Calculated properties

Q: What does r2SCAN+rVV10 with HSE06 band edges give for a Cu_Nb center in tetragonal Cu6NbVTe8 in P-42m, No. 111 (remark: further charges may be stable)?
A: The (1-/2-) level relative to the valence band maximum is 1.01 eV and the (1-/2-) level's depth below the conduction band minimum is 0.34 eV.